Calculated properties

## In2TaTi3 (11-20) [#164], 9.3 Å slab
DFT-r2SCAN results
density of states within about 0.2 eV of the Fermi level: 1.080 states/eV per atom

## InRh2Np2 [#127]
DFT-r2SCAN results
density of states within about 0.2 eV of the Fermi level: 1.059 states/eV per atom
spin polarisation near the Fermi level: 47.99 %
largest spin moment on one atom: 3.379 μB

## WTaSe3Te [#44], V_{W}^0, relative to the pure elements, supercell of 24 atoms
rVV10 results
formation energy: 2.44 eV

## Sr2NiGe2 [C2/m], (010) surface, 4.3 Å film
DFT-r2SCAN results
density of states within about 0.2 eV of the Fermi level: 0.704 states/eV per atom

## Cu3Fe2Ni3 [#65]
DFT-r2SCAN results
volume: 11.3 Å³ per atom

## ZrFeBr6 [#12], In_{Fe}, on 1 of 4 sublattice sites
DFT (LDA) results
remark: doubtful: the moment doesn't fit the electron count, so bands are partly filled on this k-mesh
net spin moment of the cell: 3.4 μB
largest spin moment on one atom: 3.405 μB

## TaMo2C [P63/mmc], (11-20) surface, 4.5 Å film
DFT-HSE06 results
calculated band gap: 0.00 eV

## Sn2S3Te [#156], Se_{S} (site 3 of 6), on 1 of 18 sublattice sites
r²SCAN+D3(BJ) results
substitution energy: 0.19 eV

## Ti3Sr2BaO9 [#123], V_{Sr}^0, relative to the pure elements, supercell of 30 atoms
DFT-PBEsol results
remark: doubtful: the cell's symmetry or starting geometry may have kept it from a lower structure
formation energy: 9.00 eV

## RhCoMo6 [#200]
DFT-HSE06 results
calculated band gap: 0.00 eV

## NbOI3 [#5], Br_{I} (site 3 of 3), 16.7% Br doping
PBEsol+DMFT results
largest lasting moment of a d shell in the paramagnet: 0.056 μB
largest instantaneous moment of a d shell: 1.564 μB

## Mo3Ti3Ge2Si [#157], V_{Mo}^0, 27 atoms/cell
DFT-PBEsol results
density of states within about 0.4 eV of the Fermi level: 0.736 states/eV per atom

## PdTi2N [#194]
r²SCAN+SOC results
density of states within about 0.4 eV of the Fermi level: 0.723 states/eV per atom

## perovskite CoNaF3
r²SCAN+rVV10 results
remark: not the ground state
magnetic moment: 0.60 μB per atom

## B2 CoTi [#221], Sc_{Ti}, on 1 of 16 sublattice sites
PBEsol+DMFT results
largest lasting moment of a d shell in the paramagnet: 0.504 μB
largest instantaneous moment of a d shell: 1.626 μB

## Ta3W2Ru [P4/mmm], (101) surface, 12.1 Å film
MS-B86bl results
remark: doubtful: it includes the strain energy of another functional's geometry
surface energy: 3.37 J/m²

## Zr2Hf2S5Te3 [#6]
HSE06+D3(BJ) results
remark: doubtful: it includes the strain energy of another functional's geometry
formation energy: -1.52 eV per atom

## Al2Cu2Pt [#156]
r²SCAN+SOC results
remark: doubtful: it includes the strain energy of another functional's geometry
formation energy: -0.48 eV per atom

## FePd2Au [P4/mmm], (110) surface, 7.8 Å film
EAM (force field) results
surface energy: 1.50 J/m²

## Ga2PtCa (001) [#63], 6.9 Å slab
DFT-HSE06 results
density of states within about 0.2 eV of the Fermi level: 0.326 states/eV per atom

## SnRb2Sb2 [#15], S_{Sb}, on 1 of 12 sublattice sites
DFT-PBEsol results
calculated gap between filled and empty levels: 0.034 eV

## Cr [#223], Mg_{Cr} (12-fold site), 3.12% Mg doping
DFT-r2SCAN results
lattice constant a: 4.528 Å
mean distance from the doped site to its 12 nearest neighbours: 2.592 Å
change in volume per atom: 1.270 %

## Au2InSb (110) [#123], 11.2 Å slab
DFT-r2SCAN results
mean distance to the nearest neighbour: 2.783 Å
distance between the film's outermost nuclei: 9.066 Å
shortest distance between two atoms: 2.723 Å

## RbK3Cl8F4 [#139]
rSCAN results
remark: doubtful: it includes the strain energy of another functional's geometry
formation energy: -1.52 eV per atom

## Pb4S3Se [#47], S_{Se}^0, relative to the pure elements, supercell of 32 atoms
DFT (LDA) results
remark: doubtful: it includes the strain energy of another functional's geometry
formation energy: -0.13 eV

## BiZrHf [#107]
MACE-MPA-0 (machine-learned potential) results
remark: without LO-TO splitting
highest zone-center phonon: 141 cm⁻¹

## CeCuOS [P4/nmm], (100) surface, 3.8 Å film
DFT-PBEsol results
mean distance to the nearest neighbour: 2.252 Å
distance between the film's outermost nuclei: 2.549 Å
shortest distance between two atoms: 2.230 Å

## IrTiSi [#157], W_{Ti}, on 1 of 9 sublattice sites
DFT-r2SCAN results
density of states within about 0.4 eV of the Fermi level: 0.574 states/eV per atom

## Ba2LiNaH6 [#123], V_{Na}^0, 40 atoms/cell
DFT-HSE06 results
calculated widest gap near the Fermi level: 3.017 eV
calculated gap between filled and empty levels: 0.000 eV

## NiFeTi4 [#123]
EAM (force field) results
volume: 15.2 Å³ per atom

## Ni3Rh4Ge (100) [#139], 3.8 Å slab
DFT-HSE06 results
density of states within about 0.2 eV of the Fermi level: 0.312 states/eV per atom
spin polarisation near the Fermi level: -36.29 %
largest spin moment on one atom: 1.421 μB

## Pt3Sc2Ca (101) [#123], 12.4 Å slab
DFT-r2SCAN results
mean distance to the nearest neighbour: 2.743 Å
distance between the film's outermost nuclei: 11.25 Å
shortest distance between two atoms: 2.569 Å